DFT results

Calculations on N on O's site in wurtzite ZnO (P63mc) (charge +2, spin 1/2, about Cs symmetry, nucleus: Zn with 2 O at 1.91 Å, 1 N at 1.93 Å and 2 Zn at 2.75 Å, 1.93 Å from the atom with the most spin) with r2SCAN on HSE06 geometries (remark: this charge is never the stable one) yield a zinc-67 nuclear quadrupole coupling constant (NQCC) of 46.4 MHz and a net spin within the atom's Voronoi cell of 0.004 electrons.